Simulation summary

With rev-vdW-DF2, we obtain for Cd2Al2O4Se in P-3m1 a D(E) averaged from about 0.2 eV below to about 0.2 eV above E_F of 0.100 states/eV per atom.